Simulation summary

pyrochlore Lu2V2O7 (space group Fd-3m), (110) surface; r2SCAN+U; adsorption energy E_ads of NH3 on a surface metal or metalloid cation: -1.10 eV
ScCrO3 (space group R-3), (11-20) surface, on: cation; r²SCAN; adsorption energy E_ads of NH3 on a surface metal or metalloid cation: -1.67 eV
BaSr7Mn2Ti6O24(011) surface (space group Amm2), on: cation; r2SCAN+U; adsorption energy E_ads of NH3 on a surface metal or metalloid cation: -1.08 eV
inverse trirutile Cr2WO6(110) surface (space group P4_2/mnm); r²SCAN (remark: with the NH3 split); adsorption energy E_ads of NH3 on a surface metal or metalloid cation: -2.09 eV
Ca6SiO8(100) surface (space group Fm-3m); r²SCAN (remark: with the NH3 split); adsorption energy E_ads of NH3 on a surface metal or metalloid cation: -0.50 eV
Lu3Ga5O12 garnet(100) surface; r²SCAN (remark: with the NH3 split); adsorption energy E_ads of NH3 on a surface metal or metalloid cation: -2.71 eV
Ca2TaMoO6 (calcium tantalum molybdenum oxide) (space group P2_1/m), (10-1) face; r2SCAN+U; adsorption energy E_ads of NH3 on a surface metal or metalloid cation: -1.18 eV
CoAl2O4 (space group Fd-3m), (100) surface; r2SCAN+U; adsorption energy E_ads of NH3 on a surface metal or metalloid cation: -1.38 eV